Simulation summary

We ran r2SCAN with HSE06 band edges on Ti2Ga3 on ZnSe(001) (remark: this method failed its lab check) and found that its electron injection barrier is 0.96 eV and its hole injection barrier is 1.33 eV. We ran r²SCAN on Nb3In deposited on AlN (000-1) and found that its interface energy is 1.96 J/m^2. When orthorhombic ScAlN2 (110) [wurtzite (10-10)]/rhombohedral RbLaO2 (0001) is calculated with r2SCAN+rVV10, the work of separation W_sep is 0.36 J/m^2, the shortest interatomic distance across the interface is 2.91 Å and the dipole-induced potential shift at the interface is 0.51 eV. We ran r2SCAN+rVV10 on Pnma YAlO3(100) on Fm-3m Ag(110) (remark: an idealized interface; this method failed its lab check) and found that its frozen-ion A/C of the interface is 2.3 m²/F and its ΔEOT (frozen ions) is 0.8 Å.